First-principles data

HSE06 run on TaHfMo4 (space group P-3m1) finished: electronic density of states near the Fermi level (within about 0.2 eV) = 0.652 states/eV per atom
r²SCAN+SOC run on manganese aluminum (space group Pm-3m), (110) in-plane biaxial strain of +0.8% finished: electronic density of states near the Fermi level (within about 0.2 eV) = 0.521 states/eV per atom, largest atomic spin magnetic moment = 3.387 μ_B, maximum magnitude of the site-projected orbital moment = 0.011 μ_B; vs experiment: unstrained MnAl (τ, P4/mmm): ordered moment 1.94 μB (for Mn)